DFT results

- Al(111) with 0.9×10¹⁴ I/cm² on its terrace, etch step *AlI2 + *I → AlI3(g) (the Al is an adatom, and takes I from the terrace), simulation cell with a 1.10 nm² cross-section parallel to the surface: RPBE//r²SCAN+rVV10 (remark: not checked against measurements) reaction energy to the separated products 0.51 eV, ΔE_rxn (to adsorbed products) -0.16 eV, ΔE_des of the gaseous product 0.66 eV
- reaction Rh(MeCp)(chd)* → Rh(MeCp)* + chd* on Rh(211), chd: 1,3-cyclohexadiene: RPBE//rev-vdW-DF2 (remark: this method puts whole depositions too far uphill) reaction energy relative to isolated adsorbed species, without coadsorbate interactions -2.58 eV
- *Al(CH3)3Br → *Al(CH3)3 + *Br over W(110): r²SCAN+rVV10//rev-vdW-DF2 (remark: this method puts whole depositions too far uphill; a bond is so stretched that an adsorbate may be little more than its pieces) reaction energy relative to isolated adsorbed species, without coadsorbate interactions -0.01 eV
- a-SiO2 (4.1 OH/nm²), reaction [C4H12NSi]* + Ru(cymene)(chd) → [C4H12NSi]Ru(cymene)* + chd (Ru(cymene)(chd) = (1,3-cyclohexadiene)(p-cymene)ruthenium) at a full inhibitor layer of bis(dimethylamino)dimethylsilane (bound by SiMe2(NMe2)2 + H* → SiC4H12N* + C2H7N; 2.1 per nm²), less one molecule per cell,, cell footprint 1.45 nm²: rev-vdW-DF2//r²SCAN+rVV10 (remark: not checked against measurements; one patch of a glass that a learned potential made; other bonds change too; the reference layer relaxed to a lower form; the separated products may be too high; the slab has a lower form) reaction energy including product desorption, relative to the separated reactants 1.40 eV
- reaction NH3* + Cl* → NH2* + HCl* on Si-terminated ZrSi2(021) (axes c < a < b): optB88-vdW//rev-vdW-DF2 (remark: not checked against measurements) reaction energy relative to isolated adsorbed species, without coadsorbate interactions 0.92 eV
- N2H4(ads) → NH2NH(ads) + H(ads) on Mo(110) at an O precoverage of 10.7 nm⁻², 1.12 nm² of surface per periodic cell: optB88-vdW//rev-vdW-DF2 (remark: not checked against measurements; the layer rearranges into a lower form than its reference; the layer has a lower arrangement that the search missed) reaction energy relative to isolated adsorbed species, without coadsorbate interactions -0.72 eV
- surface reaction Ir(cyclo[CCHCHCHCH])(C2H4)2(ads) → Ir(C2H4)2(ads) + cyclo[CCHCHCHCH](ads) on IrAl(110) with Al/Ir termination: optB88-vdW//rev-vdW-DF2 (remark: this method puts whole depositions too far uphill) reaction energy relative to isolated adsorbed species, without coadsorbate interactions 0.23 eV
- amorphous SiBCN with 8 at.% H (Si28B24N54C8H10 model), reaction B-C + HF → B-F + H-C of one molecule with one B-C bond, single site selected for low ETS, d(B–C) = 1.59 Å, attacked B bonded to 2 N + 1 C, leaving C to 3 B + 1 Si at θ = 99°, 116°, 126° from this bond: r²SCAN+rVV10 (remark: this method missed its lab check on reaction energies; the glass is a bond-switching model; this glass's gap and easiest reactions may be those of defects) ΔrE relative to the infinitely separated molecule and glass, negative if exoergic -2.05 eV
- surface reaction H2O* + Cl* → HCl* + OH* on the Al-terminated Al3Ti(110) surface: r²SCAN+rVV10//rev-vdW-DF2 (remark: not checked against measurements) reaction energy relative to isolated adsorbed species, without coadsorbate interactions 0.46 eV
- otherwise H-covered 2×1 Si(001) under an in-plane strain of −1.5%, reaction Cl* + H* → HCl(g) (recombinative desorption) at neighbouring atoms of two dimers in one row (Si-Cl and Si-H), cell cross-section 2.29 nm² parallel to the surface: r²SCAN+rVV10 (remark: not checked against measurements) reaction energy to the separated products 3.18 eV
- reaction AlH2(Cp)* → AlH2* + (Cp)* on Al-terminated γ-TiAl(110): optB88-vdW//rev-vdW-DF2 (remark: this method puts whole depositions too far uphill; a bond is so stretched that an adsorbate may be little more than its pieces) reaction energy relative to isolated adsorbed species, without coadsorbate interactions 0.46 eV
- pristine Cu(111), reaction AcOH → C2H3O2* + H* (by C-H scission; AcOH = acetic acid), cell footprint 0.88 nm²: r²SCAN+rVV10 (remark: not checked against measurements) adsorbed-product state energy with respect to the isolated reactants -0.23 eV
- amorphous Al2O3 with 7.2 OH per nm², reaction O-H* + BuCN → O-(BuCN·H)* (BuCN = pentanenitrile), 1.11 nm² cell: optB88-vdW//r²SCAN+rVV10 (remark: not checked against measurements; one patch of a glass that a learned potential made; the slab has a lower form) adsorbed-product state energy with respect to the isolated reactants -0.76 eV
- SiI* + H* → HI* + Si* on NbSi2 (10-12), Si-terminated surface: RPBE//rev-vdW-DF2 (remark: not checked against measurements; a pose with a barely broken bond is lower) reaction energy relative to isolated adsorbed species, without coadsorbate interactions 1.48 eV
- bare Co(0001), reaction Cl* + SiMe3* → SiMe3Cl (ligand's removal by a reducing agent's fragment; following SiMe3Cl → SiMe3* + Cl*; the grafted Si is bonded to three Co of the surface), 0.84 nm² cell: RPBE//r²SCAN+rVV10 (remark: not checked against measurements) reaction energy to the separated products -0.12 eV, reaction energy with products still adsorbed 0.24 eV, energy of desorption of the gaseous product -0.37 eV
- the reaction cyclo[C(CH3)CH2CH2CHCH]* → MeCpH* + H* on Ir(111), MeCpH: 1-methylcyclopentadiene: RPBE//rev-vdW-DF2 (remark: not checked against measurements) reaction energy relative to isolated adsorbed species, without coadsorbate interactions -0.37 eV
- cleavage of bromine from surface-bound SiBrCl3, with SiCl3 and Br both staying adsorbed, on Mo5Si3(110) terminated by silicon: optB88-vdW//rev-vdW-DF2 (remark: not checked against measurements) reaction energy relative to isolated adsorbed species, without coadsorbate interactions -1.73 eV
- pristine Ru(0001), reaction [C3H7O]* + HfCp(NMe2)3 → NMe2* + [C3H7O]Hf(C5H5)(NMe2)2 (HfCp(NMe2)3 = (cyclopentadienyl)tris(dimethylamido)hafnium) at a full inhibitor layer of isopropanol (bound by iPrOH → C3H7O* + ½ H2; 3.8 per nm²), cell footprint 1.57 nm²: optB88-vdW//r²SCAN+rVV10 (remark: not checked against measurements) adsorbed-product state energy with respect to the isolated reactants -1.02 eV
- a-Ta2O5 (4.7 OH/nm²), reaction [C2H3O2]* + MoCl5 → Cl* + [C2H3O2]MoCl4* at a full inhibitor layer of acetic acid (bound by AcOH + OH* → C2H3O2* + H2O; 3.9 per nm²), cell footprint 1.27 nm²: rev-vdW-DF2//r²SCAN+rVV10 (remark: not checked against measurements; in the adsorbed product the ligand only bridges to the surface; one patch of a glass that a learned potential made; other bonds change too; the slab has a lower form) adsorbed-product state energy with respect to the isolated reactants -1.33 eV
- reaction CH3C* → CH3* + C* on Si-terminated TiSi(210) (axes b < c < a): RPBE//rev-vdW-DF2 (remark: not checked against measurements; the surface itself rearranges) reaction energy relative to isolated adsorbed species, without coadsorbate interactions 1.10 eV
- hydrogenated amorphous silicon nitride (SiN:H) with 20% H (modelled as Si44N62H26), reaction Si-N + H2O → Si-OH + H-N of one molecule with one Si-N bond, at one 1.74 Å bond picked for a low transition state, with the attacked Si bonded to 4 N, and the leaving N to 1 H and 2 Si at angles of 115° and 124° to the bond: rev-vdW-DF2 on r²SCAN+rVV10 geometries (remark: the same calculation in r2SCAN+rVV10 missed its lab check on reaction energies; the glass is a bond-switching model; the attacked bond doesn't fully break) ΔrE relative to the infinitely separated molecule and glass, negative if exoergic -0.66 eV
- amorphous Si2N2O, reaction Si-N + H2 → Si-H + H-N of one molecule with one Si-N bond, at one 1.77 Å bond picked for a low transition state, with the attacked Si bonded to 4 N, and the leaving N to 3 Si at angles of 120° and 132° to the bond: r²SCAN+rVV10 (remark: this method missed its lab check on reaction energies; a learned potential made the glass) ΔrE relative to the infinitely separated molecule and glass, negative if exoergic 0.38 eV
- Si(001)-2×1 surface with a single subsurface Ga atom beneath the reactive site, otherwise clean, reaction Cl* + H* → HCl(g) (recombinative desorption) at neighbouring atoms of two dimers in one row (Si-Cl and Si-H), cell cross-section 2.36 nm² parallel to the surface: r²SCAN+rVV10 (remark: not checked against measurements) reaction energy to the separated products 2.76 eV
- the reaction HF* → F* + H* on Ni-terminated δ-Ni2Si(100) (axes b < a < c): optB88-vdW//rev-vdW-DF2 (remark: not checked against measurements) reaction energy relative to isolated adsorbed species, without coadsorbate interactions -0.83 eV
- surface step CoCl2* + H* → CoCl* + HCl* on the Co/Si-terminated (100) face of CoSi: RPBE//rev-vdW-DF2 (remark: this method puts whole depositions too far uphill) reaction energy relative to isolated adsorbed species, without coadsorbate interactions 1.17 eV
- amorphous Si3N4 with 4.3 NH2 and 4.3 NH per nm², reaction N-H* + Ru(tmm)(CO)3 → N-Ru(CO)3(tmm·H)* (Ru(tmm)(CO)3 = tricarbonyl(trimethylenemethane)ruthenium) at a full inhibitor layer of HCOOH (bound by HCOOH + NH2* → CHO2* + NH3; 4.3 per nm²), less one molecule per cell,, 1.16 nm² cell: ωB97M-V//r²SCAN+rVV10 (remark: not checked against measurements; its edge-sharing tetrahedra may be unusually reactive; one patch of a glass that a learned potential made; the slab has a lower form) adsorbed-product state energy with respect to the isolated reactants -0.16 eV
- elementary step RhCl(PF3)2* → Rh(PF3)2* + Cl* on the Si-terminated (011) surface of MnP-type RhSi (axes b < a < c): optB88-vdW//rev-vdW-DF2 (remark: this method puts whole depositions too far uphill) reaction energy relative to isolated adsorbed species, without coadsorbate interactions -0.57 eV
- a-SiCN:H with 39 at.% H (modeled as Si36N22C28H54), reaction Si-N + CH3OH → Si-OCH3 + H-N of one molecule with one Si-N bond, for a single 1.75 Å bond selected for its low transition-state energy, attacked Si coordinated by 1 H and 3 N, leaving N by 3 Si at 113° and 122° to that bond: r²SCAN+rVV10 (remark: this method missed its lab check on reaction energies; the glass is a bond-switching model) ΔrE relative to the infinitely separated molecule and glass, negative if exoergic -0.33 eV
- otherwise clean germanium(001)-2×1, strained by −1.5% in-plane, reaction H* + H* → H2(g) (recombinative desorption) at neighbouring atoms of two dimers in one row (Ge-H and Ge-H), cell cross-section 2.48 nm² parallel to the surface: r²SCAN+rVV10 (remark: not checked against measurements) reaction energy to the separated products 0.99 eV, reaction energy with products still adsorbed 0.92 eV, energy of desorption of the gaseous product 0.07 eV
- CH3NCH2(ads) → CH3NCH(ads) + H(ads) on Si-terminated IrSi(011) (axes b < a < c): RPBE//rev-vdW-DF2 (remark: not checked against measurements) reaction energy relative to isolated adsorbed species, without coadsorbate interactions -0.28 eV
- amorphous HfO2 with 6.7 OH per nm², reaction O-H* + Hf(NMe2)4 → O-Hf(NMe2)3* + HNMe2 (Hf(NMe2)4 = tetrakis(dimethylamido)hafnium) at a full inhibitor layer of methoxytrimethylsilane (bound by SiMe3(OMe) + H* → SiC3H9* + CH4O; 2.5 per nm²), 1.19 nm² cell: optB88-vdW//r²SCAN+rVV10 (remark: not checked against measurements; a surface atom is drawn up, over an unknown barrier; one patch of a glass that a learned potential made) adsorbed-product state energy with respect to the isolated reactants -0.83 eV, reaction energy including product desorption, relative to the separated reactants -0.36 eV
- the reaction Si3H8* → SiH3SiH2SiH2* + H* on Si-terminated CoSi2(111) precovered with 16.1 Si per nm², 1.12 nm² cell: rev-vdW-DF2 (remark: not checked against measurements) reaction energy relative to isolated adsorbed species, without coadsorbate interactions -0.93 eV